| compound | case | functional | remark | result |
|---|---|---|---|---|
| low-density a-InGaZnO4 model with ρ = 4.75 g·cm⁻³ | O atom (bonded to 1 In, 1 Ga and 1 Zn; 3.20 Å from the defect) at interstitial H (charge -1; as H on metal; nearest metals In at 1.9 Å, In at 1.9 Å, Ga at 3.2 Å, Ga at 3.2 Å and Zn at 3.3 Å) | LAK on r2SCAN geometries | such values missed their lab check; a learned potential made the glass; usually not the lowest form at this charge; includes a lasting rearrangement of the glass | electric quadrupole coupling constant C_Q of the O-17 nucleus 4.75 MHz |
| In-Ga-Zn oxide (amorphous, 4:2:3 metal atomic ratio) | O atom (bonded to 3 In and 1 Ga at 1.90 to 2.29 Å), quenched sample no. 6, free of defects | HSE06 on r2SCAN geometries | such values missed their lab check; a learned potential made the glass | electric quadrupole coupling constant C_Q of the O-17 nucleus 3.86 MHz |
| amorphous In-Ga-Zn oxide (In:Ga:Zn = 4:1:1) | O atom (bonded to 3 In; to 4 In without the defect; 3.33 Å from the defect) at an O vacancy holding one H (charge +1; as H on metal; the missing O was bonded to 4 In; nearest metals In at 2.0 Å, In at 2.3 Å, In at 2.6 Å, In at 2.6 Å and In at 3.5 Å) | LAK on r2SCAN geometries | such values missed their lab check; a learned potential made the glass | electric quadrupole coupling constant C_Q of the O-17 nucleus -1.48 MHz |
| In-Ga-Zn oxide (amorphous, 3:1:1 metal atomic ratio) | O atom (bonded to 2 In, 1 Ga and 1 Zn; 3.49 Å from the defect) at an O vacancy holding two H (charge +2; as one H on metal and a hydroxyl; the missing O was bonded to 3 In; nearest metals In at 1.8 Å, In at 2.5 Å, In at 2.7 Å, Zn at 3.3 Å and In at 3.5 Å) | r2SCAN | such values missed their lab check; a learned potential made the glass; the sign means little, as η is near 1 | electric quadrupole coupling constant C_Q of the O-17 nucleus 2.43 MHz; EFG asymmetry parameter η 0.90 |